Simulation summary

Crystal; Case; Method; Remark; Defect binding energy (positive if binding is favorable) relative to H_i placed 6.5 Å inside the Si, with the Fermi energy at the VBM of Si [eV]; Energy released on capture of an interstitial H atom from 6.5 Å inside the Si with the Fermi level midway between the VBM and CBM of Si [eV]; Binding energy with respect to the hydrogen interstitial 6.5 Å deep in the silicon (positive when bound) for a Fermi level at the silicon conduction band edge [eV]
a Si dangling bond (backed by two Si and one O) with added H near the interface of HfO2/nitrided SiO2 on Si(001); 0.4 Å into the Si from interface 4, the lower (001) face of Si against SiO2; HSE06; "one site in one model; a lower structure may be missing; this method missed its lab check"; 1.97; 2.77; 2.56